Computed values

HfZr2Au3Ag3Zn3 in Imm2 was studied in r²SCAN+D3(BJ)-ATM (remark: doubtful: it includes the strain energy of another functional's geometry), where its energy of mixing from HfAuAgZn and ZrAuAgZn in the F-43m structure equals -0.454 meV/atom.